Simulation summary

At the DFT-LDA level, tetragonal ThPt2Si2(100) (P4/nmm, no. 129) (8.5 Å thin film) shows a near-Fermi-level density of states (DOS, window half-width ≈ 0.2 eV) of 0.609 states/eV per atom. At the DFT (PBE) level, the (100) surface of HfO2 (Pca21) (5.2 Å film) shows an electron affinity (EA) of 3.25 eV. Experimentally, HfO2 (phase not stated) has an electron affinity of 2.7 eV. According to r2SCAN meta-GGA, monoclinic In4Ga2P3SbAs2 (Cm, no. 8) has a theoretical energy gap of 0.22 eV. At the BLYP level, monoclinic Zn2Ge2AsP3 (C2, no. 5) shows an enthalpy of mixing ΔH_mix from the I-42d end members ZnGeAs2 and ZnGeP2 of 5.020 meV per atom. At the MEAM (force field) level, trigonal MnFeNi (P3m1, no. 156) shows a volume per atom of 11.7 Å3/atom. According to PW91, tetragonal ScNbGa2(110) (P4/mmm, no. 123) (8.2 Å thin film) has a near-Fermi-level density of states (DOS, window half-width ≈ 0.2 eV) of 0.755 states/eV per atom. According to DFT (PBE), gold substituting for ruthenium (Au_Ru) in tetragonal RuAl2 (I4/mmm, no. 139) (site fraction 1/9) (remark: doubtful: the moment doesn't fit the electron count, so bands are partly filled on this k-mesh) has a M_tot per cell of 0.569 Bohr magnetons and a maximum spin magnetic moment on a single atom of 0.090 Bohr magnetons. According to DFT-LDA, germanium substituting for tin (Ge_Sn) (next to 3 S and 3 Se) in trigonal Sn2S3Se (P3m1, no. 156) (site fraction 1/8) (remark: doubtful: it includes the strain energy of another functional's geometry) has a substitutional energy of 0.64 eV. At the LAK level, SrHfZn2Cd2Sb4 (P2/m) shows a near-Fermi-level density of states (DOS, window half-width ≈ 0.4 eV) of 0.315 states/eV per atom. At the DFT (PBE) level, tetragonal AgNiAl(110) (I4mm, no. 107) (4.2 Å thin film) shows a ⟨d_NN⟩ of 2.457 angstrom, a slab thickness between the outermost nuclei of 2.373 angstrom and a closest atom–atom distance of 2.346 angstrom. According to DFT-LDA, orthorhombic Ru2Pt(001) (Immm, no. 71) (12.4 Å thin film) has a work function φ of 4.37 eV. According to MEAM (force field), the (10-10) surface of MgAl (R-3m) (5.3 Å film) has a surface energy of 0.75 J m⁻². At the DFT (PBEsol) level, AuCuAl2 (P21/m) shows a near-Fermi-level density of states (DOS, window half-width ≈ 0.2 eV) of 0.230 states/eV per atom. At the DFT (PBEsol) level, hexagonal CrSi2(0001) (12.7 Å thin film) (remark: doubtful) shows a theoretical energy gap of 0.00 eV. When bulk CrSi2 (P6222) is measured, the band gap is 0.3 eV (approximate). According to HSE06 hybrid DFT, an isolated sheet of monoclinic BiSb3Se2Te4 (Cm, no. 8) (2L) has a theoretical smallest direct gap of 0.704 eV. At the HSE06 hybrid DFT level, rhombohedral BaSrCuO2Br(11-20) (R3m, no. 160) (6.1 Å thin film) shows a theoretical energy gap of 2.65 eV. At the DFT (PBE) level, silicon substituting for nitrogen (Si_N) in CuAu-ordered GaAlN2 (25% Si doping) shows a length of lattice vector c of 4.814 angstrom, a mean dopant-site bond length (CN = 4) of 2.335 angstrom and a relative change in mean atomic volume of 22.52 %. At the PW91 level, the (11-20) surface of Hg2PBr (R3m) (8.7 Å film) shows an electron affinity (EA) of 4.14 eV. According to AM05, tetragonal RbMnTe2(100) (I-4m2, no. 119) (4.3 Å thin film) (remark: doubtful: it includes the strain energy of another functional's geometry) has a surface energy of 0.35 J m⁻². At the DFT (PBEsol) level, phosphorus substituting for silicon (P_Si) in cubic Li2MgSi (P-43m, no. 215) (site fraction 1/8) shows a theoretical E_gap (HOMO-LUMO) of 0.000 eV. According to r2SCAN meta-GGA, a neutral Si vacancy (site 2 of 2) in ZrSiC2 (P3m1) (32-atom cell, from the pure elements) has a defect formation energy of 5.73 eV. At the DFT (PBEsol) level, tetragonal Al5PAs4 (I-4m2, no. 119) shows an a-axis lattice constant of 3.986 angstrom and a length of lattice vector c of 28.20 angstrom. At the AM05 level, rhombohedral V2O3(0001) (7.2 Å thin film) shows a work function φ of 2.79 eV. When V2O3 (R-3c) is measured, the work function is 4.9 eV (average for clean surface). According to DFT (PBE), nitrogen substituting for oxygen (N_O) (site 1 of 2) in rhombohedral Li2ZrWO6 (R3, no. 146) (8.33% N doping) has an a-axis lattice constant of 5.236 angstrom, a length of lattice vector c of 14.09 angstrom, a mean dopant-site bond length (CN = 4) of 2.211 angstrom and a relative change in mean atomic volume of 1.093 %.